Ir4Mg3Si in I4/mmm
functional: GGA-PBEsol
elastic constant C33: 277.5 GPa
elastic constant C44: 106.0 GPa
Poisson's ratio (Hill average): 0.270
longitudinal speed of sound in a polycrystal: 5.004 km/s
transverse speed of sound in a polycrystal: 2.811 km/s
elastic Debye temperature: 387.1 K

C10H8I2N2Ni in No. 15
functional: r2SCAN+rVV10
density: 2.796 g/cm³
mean distance to the nearest neighbour: 1.291 Å
lattice constant a: 16.94 Å
lattice constant b: 9.673 Å
lattice constant c: 7.227 Å
β of the conventional cell: 109.9 °

In4S4SeTe in C2/m
functional: DFT-LDA
density of states within about 0.2 eV of the Fermi level: 0.425 states/eV per atom

K2NaTa3O9 in No. 164, -0.8% biaxial strain in the (0001) plane
functional: HSE
strain normal to the (0001) plane: 0.680 %

BiInF6 in No. 143
functional: SevenNet-l3i5 (machine-learned potential)
remark: doubtful: it relaxed to a cell whose proportions differ from the given one's by over 8%
transverse speed of sound in a polycrystal: 1.759 km/s
elastic Debye temperature: 214.2 K

In3Al2P3As2 in No. 160, at 1 GPa
functional: GGA-PBEsol
hole mass (harmonic mean over directions): 0.176 m_e

MgBeZn2O4 in No. 121
functional: HSE
mean electron effective mass: 0.33 m_e

Hf2TaGe6 in No. 21
functional: MS0
density of states within about 0.2 eV of the Fermi level: 0.281 states/eV per atom